Calculated properties

* PtGe2 (space group No. 225): r2SCAN lowest zone-centre optic mode frequency (negative when imaginary) 162.4 1/cm, electronic mean free path ℓ at 300 K 6.495 nm
* stannite Cu2HgGeTe4: r2SCAN+D3(BJ) (remark: doubtful: it includes the strain energy of another functional's geometry) formation energy per atom -0.13 eV atom⁻¹